Calculated properties

Compound & System & Method & Remark & Result \\
\hline
CH$_2$CHCCH(ads) → CH$_2$CHCC(ads) + H(ads) on the Mo(111) surface & - & harmonic transition-state theory on optB88-vdW//rev-vdW-DF2 & the same calculation in rev-vdW-DF2 missed its lab check on barriers & base-10 logarithm of the forward reaction rate constant in s⁻¹ at 200 °C 10.0; base-10 logarithm of the forward reaction rate constant in s⁻¹ at 300 °C 10.6; base-10 logarithm of the forward reaction rate constant in s⁻¹ at 400 °C 11.0; log10 of the reverse reaction rate per site in s⁻¹ at unit coverages and 300 °C 5.3; log10 of the reactive sticking coefficient at 300 °C 0.0 \\
reaction Ru(C2H5)Cp(CO)2* → Ru(C2H5)(CO)2* + (Cp)* on Ru(0001) & - & harmonic transition-state theory on rev-vdW-DF2 & this method missed its lab check on barriers; DFT didn't follow the whole path & base-10 logarithm of the forward reaction rate constant in s⁻¹ at 200 °C 8.0; base-10 logarithm of the forward reaction rate constant in s⁻¹ at 300 °C 8.9; base-10 logarithm of the forward reaction rate constant in s⁻¹ at 400 °C 9.6; log10 of the reverse reaction rate per site in s⁻¹ at unit coverages and 300 °C -4.5; log10 of the reactive sticking coefficient at 300 °C 0.0 \\
reaction Rh(C2H4)2(Cp)* + O* → Rh(C2H4)2* + cyclo[CH(O)CHCHCHCH]* on Rh(111) & - & harmonic transition-state theory on r2SCAN+rVV10//rev-vdW-DF2 & the same calculation in rev-vdW-DF2 missed its lab check on barriers; the barrier may be too low, as DFT didn't follow the whole path; a lower minimum lies just before the saddle; only an estimate, as no saddle converged; the slab's lower magnetic state isn't used & 200 °C forward rate constant per site at unit coverages, log10(k/s⁻¹) 10.1; 300 °C forward rate constant per site at unit coverages, log10(k/s⁻¹) 10.6; 400 °C forward rate constant per site at unit coverages, log10(k/s⁻¹) 11.0 \\
loss of one I ligand from Al(CH$_3$CH(CH$_3$)O)I2* to form Al(CH$_3$CH(CH$_3$)O)I* and I* on Al$_3$Ti(110) with Al termination & - & harmonic transition-state theory on RPBE//rev-vdW-DF2 & - & base-10 logarithm of the forward reaction rate constant in s⁻¹ at 200 °C 11.4; base-10 logarithm of the forward reaction rate constant in s⁻¹ at 300 °C 11.5; base-10 logarithm of the forward reaction rate constant in s⁻¹ at 400 °C 11.7; log10 of the reverse reaction rate per site in s⁻¹ at unit coverages and 300 °C 11.3; log10 of the reactive sticking coefficient at 300 °C 0.0 \\
the reaction OH* → H* + O* on Ir(111) precovered with 5.8 O per nm² & 1.03 nm² cell & harmonic transition-state theory on RPBE//rev-vdW-DF2 & the barrier may be too high, as the path starts above the reactants' lowest state & base-10 logarithm of the forward reaction rate constant in s⁻¹ at 200 °C -2.1; base-10 logarithm of the forward reaction rate constant in s⁻¹ at 300 °C 0.5; base-10 logarithm of the forward reaction rate constant in s⁻¹ at 400 °C 2.3; log10 of the reverse reaction rate per site in s⁻¹ at unit coverages and 300 °C 3.7 \\